Calculated properties

monoclinic HfO2, zirconium–niobium complex (Zr(Hf)–Nb(Hf)), charge 0, spin 1/2, about C1 symmetry, nucleus: O with 1 Nb at 2.00 Å and 2 Hf at 2.07 to 2.13 Å, 2.0 Å from the atom with the most spin
functional: DD-PBE0 on HSE06 geometries
remark: the sign means little, as η is near 1
nuclear quadrupole coupling constant of ¹⁷O: 1.48 MHz

monoclinic ZrO2, hydrogen–scandium complex (H(i)–Sc(Zr)), charge -1, spin 1/2, about C1 symmetry, nucleus: O with 4 Zr at 2.16 to 2.28 Å, 3.98 Å from the atom with the most spin
functional: r2SCAN on HSE06 geometries
remark: this charge is never the stable one; the sign means little, as η is near 1
nuclear quadrupole coupling constant of ¹⁷O: -0.49 MHz

sapphire (Al2O3), yttrium–silicon complex (Y(Al)–Si(Al)), charge 0, spin 1/2, about C3 symmetry, nucleus: O with 1 Si at 1.71 Å and 3 Al at 1.90 to 2.11 Å, 1.71 Å from the atom with the most spin, mean of 3 alike
functional: PBEsol on HSE06 geometries
remark: this charge is never the stable one; the sign means little, as η is near 1
nuclear quadrupole coupling constant of ¹⁷O: -3.09 MHz